First-principles data

C₅N₄ (R3c), +3% biaxial strain in the (11-20) plane by mTASK (remark: doubtful) → CBM effective mass 3.52 m₀
Be₄ZnTe₅ (I4̄m2) by mBEEF (remark: doubtful) → CBM effective mass 0.38 m₀
Hg₂Mg₃S₄Se (R3m), +4.5% shear strain between [11-20] and [0001] by WC (remark: doubtful: the differences between the cells may be largely numerical noise or rounding) → CBM effective mass 0.11 m₀
Nb₂MoO₈ (Cmm2) by DFT-PBEsol → CBM effective mass 1.24 m₀
C₁₀H₄Cl₅NO₂S (P1̄), -3% uniaxial strain along [001], other dimensions held by rVV10 (remark: doubtful) → CBM effective mass 3.88 m₀
SrIn2O4 (Ama2), +0.75% biaxial strain in the (001) plane by DFT-PBEsol → CBM effective mass 0.30 m₀
CS₁₄ (R3̄m), +3% biaxial strain in the (0001) plane, other dimensions held by DFT (LDA) → CBM effective mass 0.78 m₀
Lu₂AlNbO₇ (Cm), +1.6% biaxial strain in the (001) plane by LAK (remark: doubtful) → CBM effective mass 2.79 m₀
Mn₂P₂O₇ (P2₁/c) by DFT (r2SCAN) → CBM effective mass 0.44 m₀
La₂NSeF (C2/m) by DFT-PBEsol → CBM effective mass 0.86 m₀
Mg₂Cu₄SiGeS₆Se₂ (Cm), at 10 GPa by DFT-PBEsol → CBM effective mass 0.29 m₀
CSe₂ (Cmce), at 3 GPa by HSE06+D3(BJ) → CBM effective mass 0.68 m₀
ScSeCl₇ (P1), on the lattice of AlSeCl7 by rev-vdW-DF2 (remark: doubtful) → CBM effective mass 2.92 m₀
SrMg₃PbN₄ (Cm), +3% uniaxial strain along [001], other dimensions held by DFT-PBEsol (remark: doubtful: the gap is so narrow that the bands may be inverted) → CBM effective mass 0.10 m₀
La₄Ti₃O₁₂ (R3̄), +1.6% biaxial strain in the (0001) plane by DFT (r2SCAN) → CBM effective mass 2.43 m₀
Ga₂S₃ (Cm) by DFT (r2SCAN) → CBM effective mass 0.35 m₀
Ca₂BiInS₅ (Cmc2₁), at 4 GPa by DFT-PBEsol → CBM effective mass 0.27 m₀
In₄GaB₂N₇ (Imm2) by DFT-PBEsol (remark: doubtful: the gap is so narrow that the bands may be inverted) → CBM effective mass 0.11 m₀
Ag₃SO₄F (P4̄3m), -2.4% biaxial strain in the (001) plane by hybrid DFT (HSE06) → CBM effective mass 0.45 m₀
C₂H₆Hg (P2₁/c), at 1 GPa by r2SCAN+D3(BJ) → CBM effective mass 0.81 m₀
C₆I₆ (P2₁/c) by rVV10 → CBM effective mass 0.59 m₀
Zn₂SSe (Cm), +1% uniaxial strain along [100], other dimensions held by DFT-PBEsol → CBM effective mass 0.13 m₀
Cs₃Rb₂CuSbP (R3m) by PBEsol+D3(BJ) → CBM effective mass 0.20 m₀
C₄H₈N₂O₂Se (P1̄) by rVV10 (remark: doubtful) → CBM effective mass 3.47 m₀